First-principles data

1. Y$_{2}$Ir$_{3}$CuSi$_{4}$ (No. 115), 193Ir nuclear gamma resonance (NGR) spectrum: r2SCAN ⟨δ⟩ relative to Ir metal 1.12 mm/s
2. YAg$_{3}$Cl$_{7}$ (No. 8): r2SCAN+rVV10 cell volume per atom 25 Å^3/atom
3. YRh$_{2}$Zn$_{3}$ (No. 191): r2SCAN bulk modulus B 131 GPa
4. Cs$_{2}$CoCrS$_{4}$ (No. 70): r2SCAN+rVV10 absolute value of eQV_zz/h at the cobalt nucleus 71.9 MHz, frequency of the uppermost Co NQR line 14.4 MHz, main component V$_{zz}$ of the EFG tensor at Cr 1.90 ×10²¹ V/m², asymmetry parameter η of the Cr EFG tensor 0.79, absolute value of eQV_zz/h at the chromium nucleus 6.87 MHz, frequency of the uppermost Cr NQR line 3.77 MHz
5. PuCm$_{6}$O$_{12}$ (No. 148): r2SCAN abs(m$_{spin}$) on Pu (SOC) 2.73 μ_B, abs(m$_{s}$) on Cm (SOC) 6.03 μ_B, total m$_{s}$ (with SOC) 42.80 μB per formula unit
6. AuInAs$_{2}$ (No. 12): r2SCAN elastic constant C$_{11}$ 165 GPa, elastic constant C$_{12}$ 30.4 GPa, elastic constant C$_{13}$ 34.0 GPa, elastic constant C$_{22}$ 105 GPa, elastic constant C$_{23}$ 46.0 GPa, elastic constant C$_{33}$ 64.7 GPa
7. RuRh$_{2}$ (No. 12): r2SCAN shortest Rh–Rh bond length 2.61 angstrom, shortest Ru–Ru bond length 2.62 angstrom
8. La$_{2}$Ru$_{12}$Si$_{7}$ (No. 174): r2SCAN net spin moment 0.0 μB/atom
9. Y$_{2}$Rh$_{5}$B$_{4}$ (No. 69): r2SCAN elastic shear modulus 96.2 GPa, elastic modulus 249 GPa, negative ratio of transverse to axial strain 0.29, theoretical density 8.23 g cm⁻³, bulk modulus under hydrostatic loading 198 GPa, universal anisotropy 0.29
10. Th6Mn23-type Lu6Fe23 (Fm-3m): r2SCAN lutetium 5d occupation number per atom 2.4, E$_{F}$-referenced center of mass of the occupied Lu 5d partial DOS -2.03 eV, lutetium 4f occupation number per atom 14, E$_{F}$-referenced center of mass of the occupied Lu 4f partial DOS -4.17 eV, iron 3d occupation number per atom 6.7, E$_{F}$-referenced center of mass of the occupied Fe 3d partial DOS -2.39 eV
11. FrAlO$_{2}$ (No. 227): r2SCAN band gap E$_{g}$ neglecting spin-orbit coupling (r2SCAN) 4.88 eV
12. RbHoBr4 (C2/c): r2SCAN+rVV10 rubidium 4p occupation number per atom 6.0, normalized first moment of the occupied Rb 4p projected density of states about the VBM -9.11 eV, holmium 5d occupation number per atom 1.7, bromine 4p occupation number per atom 5.5, normalized first moment of the occupied Br 4p projected density of states about the VBM -1.15 eV
13. Ba2OBrF (P3m1): r2SCAN+rVV10 conduction-band effective mass parallel to the ab plane 0.45 m₀, m$_{e}$* along c 0.49 m₀
14. PdZnAl$_{4}$ (No. 141): r2SCAN palladium 4d occupation number per atom 9.3, E$_{F}$-referenced center of mass of the occupied Pd 4d partial DOS -4.53 eV, zinc 3d occupation number per atom 9.9, E$_{F}$-referenced center of mass of the occupied Zn 3d partial DOS -8.08 eV, aluminum 3p occupation number per atom 2.2, E$_{F}$-referenced center of mass of the occupied Al 3p partial DOS -3.51 eV
15. Li$_{2}$LaAtO$_{6}$ (No. 148): r2SCAN m$_{h}$* (ab plane) 4.5 m₀, hole effective mass along c 1.7 m₀
16. C7H11CuI2N2 (C2/m): r2SCAN+rVV10 m$_{h}$* along b 18 m₀
17. Cm$_{4}$TiO$_{4}$Se$_{4}$ (No. 12): r2SCAN m$_{h}$* along b 0.44 m₀, m* of holes at 3° from the a-axis 1.5 m₀, effective mass of holes at 3° to the ab-plane normal 18 m₀
18. BiSb (bismuth antimonide) (No. 160): r2SCAN+rVV10 average Bader volume per Bi atom 32.0 Å3, average Bader volume per Sb atom 34.3 Å3
19. C$_{14}$H$_{14}$CuN$_{8}$O$_{12}$ (No. 2): r2SCAN+rVV10 hydrostatic pressure coefficient of the energy gap 178 meV/GPa, calculated hydrostatic deformation potential of the gap (dE_g/dlnV) -3.64 eV, calculated direct-gap volume deformation potential a$_{V}$ -3.61 eV, bulk modulus under hydrostatic loading 20.4 GPa
20. Ba2PdPt3As4 (P-4m2): r2SCAN Im ε$_{inter}$ at ħω = 3 eV 8.0, Im ε$_{inter}$ at ħω = 5 eV 7.4
21. Cm$_{2}$Cl$_{3}$ (No. 12): r2SCAN+rVV10 net magnetic moment 0.00 μB per formula unit
22. LaTeF (No. 129): r2SCAN valence-band separation E$_{v1}$ − E$_{v2}$ 0.00 eV
23. CaLa$_{2}$NpN$_{4}$ (No. 42): r2SCAN net spin moment 0.4 μB/atom
24. RbCaGaTe$_{3}$ (No. 63): r2SCAN+rVV10 rubidium 4p occupation number per atom 6.0, normalized first moment of the occupied Rb 4p projected density of states about the VBM -11.20 eV, gallium 4s occupation number per atom 1.2, normalized first moment of the occupied Ga 4s projected density of states about the VBM -6.81 eV, gallium 4p occupation number per atom 2.0, tellurium 5s occupation number per atom 1.8